Computed values

γ-gallium monoselenide, F substituting for Se, site 3a at 0 0 0.29
functional: r²SCAN+rVV10 with HSE06 band edges
E(0/+) - E$_{VBM}$: 0.74 eV
E$_{CBM}$ - E(0/+): 1.10 eV
E(-/0) - E$_{VBM}$: 0.81 eV
E$_{CBM}$ - E(-/0): 1.03 eV

Hf$_{2}$CN(10-11) in R-3m, top layer a half layer of N, then Hf
functional: r2SCAN
mean tensile surface stress (τ$_{11}$ + τ$_{22}$)/2: -0.2 N/m

ordered Hf$_{0.5}$Zr$_{0.5}$O$_{2}$ in Pc, vacant O site, an ordered alloy
functional: r2SCAN
E(+/2+) - E$_{VBM}$: 2.94 eV
E(0/+) - E$_{VBM}$: 3.09 eV
E(-/0) - E$_{VBM}$: 4.26 eV
E(2-/-) - E$_{VBM}$: 4.48 eV

SrPdO$_{3}$(1 1 0) in C222$_{1}$, top layer Sr, then O, from the bulk band edges
functional: HSE06
E$_{vac}$ − E$_{VBM}$: 6.00 eV

Er3CuSnS7 in P63, V on Sn's site
functional: r²SCAN with HSE06 band edges
emission bandwidth at 300 K for electron capture by a center of charge 0: 0.37 eV

Y$_{2}$C$_{3}$ (diyttrium tricarbide) in I-43d, neutral vacant Y site, Y-rich
functional: r2SCAN
energy of formation with atoms fixed at their unrelaxed positions: 4.27 eV

Ta12NbO33 in C2
functional: r2SCAN
minimum tantalum–oxygen bond distance d$_{min}$: 1.83 Å
minimum niobium–oxygen bond distance d$_{min}$: 1.84 Å

ordered CdTe$_{0.75}$Se$_{0.25}$ in Pmm2, antisite Se on the Te sublattice, site 2g at 0 0.26 0.76, in the growth that favours it most
functional: r²SCAN+rVV10 with HSE06 band edges
E$_{form}$ at the VBM (q = 0): 0.04 eV

Cu$_{2}$MoSe$_{4}$ in P-42m
functional: r²SCAN+rVV10 with HSE06 band edges
depth of the n-type pinning level below E$_{C}$: -0.44 eV

rutile TiO2 in P42/mnm, interstitial F
functional: HSE06
E(-/+) - E$_{VBM}$: 1.96 eV
E$_{CBM}$ - E(-/+): 1.44 eV

ZnMnHfS$_{4}$(0 1 1) in Imma, top layer a half layer of S, then S
functional: r2SCAN
work function Φ: 6.32 eV

FeNi$_{8}$ in I4/mmm, dilute Bi impurity
functional: r2SCAN
remark: it replaces Fe; with a chemical potential of -0.54 eV for the replaced atom
solution energy E$_{sol}$ (elemental solute reference): 1.91 eV

Ag2GeS3 in Cc, Ge vacancy
functional: r²SCAN with HSE06 band edges
N$_{unpaired}$ (q = +1): 1
N$_{unpaired}$ (q = 0): 0.00
N$_{unpaired}$ (q = -1): 1
N$_{unpaired}$ (q = -2): 0.00

Co$_{5}$Ga(1 1 0) in C2/m, top layer Ga, then Co
functional: r2SCAN
work function Φ: 4.47 eV

ordered AlSb$_{0.25}$As$_{0.75}$(1 0 0) in P-43m, top layer a half layer of Al, then 2 As and, on the other side, top layer a half layer of Al, then SbAs
functional: r²SCAN+rVV10
mean E$_{surf}$: 1.16 J m⁻²
mean surface stress (f$_{xx}$ + f$_{yy}$)/2 (tension positive): 0.1 N/m

AlSiO$_{3}$ in P-31m, C substituting for O
functional: r²SCAN with HSE06 band edges
E(+/2+) - E$_{VBM}$: 0.56 eV
E$_{CBM}$ - E(+/2+): 6.25 eV
E(0/+) - E$_{VBM}$: 1.63 eV
E$_{CBM}$ - E(0/+): 5.18 eV
E(-/0) - E$_{VBM}$: 2.44 eV
E$_{CBM}$ - E(-/0): 4.37 eV

TmRhSn(11-20) in P-62m, top layer 2 Tm, then Sn
functional: r2SCAN
work function Φ: 3.48 eV

DySb (dysprosium monoantimonide) in Fm-3m, (1 1 0) surface, top layer DySb, then DySb
functional: r²SCAN+rVV10
out-of-plane displacement of outer dysprosium atoms (positive away from the slab centre): -0.21 Å
out-of-plane displacement of outer antimony atoms (positive away from the slab centre): 0.17 Å

Be$_{2}$GeSiAs$_{4}$ in I-4, O substituting for As, in the growth that favours it most
functional: r²SCAN with HSE06 band edges
E$_{form}$ at the VBM (q = +1): 3.49 eV
E$_{form}$ at the VBM (q = 0): 3.65 eV
E$_{form}$ at the VBM (q = -1): 4.31 eV

BaSrZn$_{3}$(0121) in Cmcm, top layer Ba, then 2 Zn (out of Sr$_{2}$Zn$_{6}$), Ba, a half layer of Sr$_{2}$Zn$_{6}$, Ba, Sr$_{2}$Zn$_{4}$ (out of Sr$_{2}$Zn$_{6}$) and Ba
functional: r²SCAN+rVV10
out-of-plane displacement of outer barium atoms (positive away from the slab centre): -0.01 Å

Cu2CdSnTeSe3 in Cm, Al on Sn's site, in the growth that favours it most
functional: r²SCAN+rVV10 with HSE06 band edges
E$_{form}$ at the VBM (q = 0): 0.69 eV
E$_{form}$ at the VBM (q = -1): 0.73 eV

alpha-Zn2V2O7 in C2/c, Zn on V's site
functional: HSE06
E(2-/-) - E$_{VBM}$: 2.40 eV
E$_{CBM}$ - E(2-/-): 1.63 eV
E(3-/2-) - E$_{VBM}$: 2.83 eV
E$_{CBM}$ - E(3-/2-): 1.21 eV

Sr$_{2}$Cu$_{0.5}$Pd$_{0.5}$O$_{3}$ in Immm, random substitutional alloy
functional: r2SCAN
average Cu–O nearest-neighbor distance: 1.95 Å
average Pd–O nearest-neighbor distance: 2.03 Å

Si2N2O in Cmc21, B on Si's site next to F on O's site
functional: HSE06
magnetic moment (q = 0): 0 μ_B

C$_{10}$H$_{8}$N$_{6}$Se$_{2}$Zn in Cmce, vacant H site, site 16g at 0.11 0.18 0.06, in equilibrium with the phases into which the crystal would decompose
functional: r²SCAN+rVV10 with HSE06 band edges
E$_{form}$ at the VBM (q = +1): 0.31 eV
E$_{form}$ at the VBM (q = 0): 1.16 eV
E$_{form}$ at the VBM (q = -1): 2.97 eV

NdPS in Pnma, As substituting for S, site 4c at 0.48 0.25 0.69
functional: r²SCAN with HSE06 band edges
300 K emission peak width (FWHM) for capture of a VBM hole by the -1 charge state: 0.25 eV

huntite-type yttrium gallium borate(11-23), top layer a half layer of O, then a half layer of Ga, B, 2 O, a half layer of O, O, a half layer of B, Ga, 2 O, 2 O, B (out of BO) and 2 Ga, from the bulk band edges
functional: r2SCAN
electron affinity (EA): 2.20 eV

Rb$_{2}$K$_{2}$OI$_{2}$ in I4/mmm, vacant I site, in the growth that favours it most
functional: r²SCAN+rVV10 with HSE06 band edges
E$_{form}$ at the VBM (q = +1): -0.72 eV
E$_{form}$ at the VBM (q = 0): 0.37 eV
E$_{form}$ at the VBM (q = -1): 2.72 eV

CaV$_{0.875}$Zr$_{0.125}$O$_{3}$ in Pnma, random substitutional alloy
functional: r²SCAN+U
formation energy from the elements: -3.02 eV/atom

Sm(NH$_{2}$SO$_{3}$)$_{3}$·H$_{2}$O(0 0 1) in P-1, top layer O (out of SO), then a half layer of O, H, S (out of SO) and N$_{2}$HO
functional: r²SCAN+rVV10
out-of-plane displacement of outer oxygen atoms (positive away from the slab centre): 0.25 Å

LaAl$_{12}$O$_{19}$(10-10) in P6$_{3}$mc, top layer La (out of LaAl$_{6}$O$_{2}$), then O, a half layer of O, Al$_{6}$O$_{2}$ (out of LaAl$_{6}$O$_{2}$) and 2 O
functional: r2SCAN
mean tensile surface stress (τ$_{11}$ + τ$_{22}$)/2: 1.7 N/m

Ga$_{2}$Hf$_{5}$N$_{3}$(0001) in R-3m, top layer Hf, then N and Hf
functional: r2SCAN
work function Φ: 4.67 eV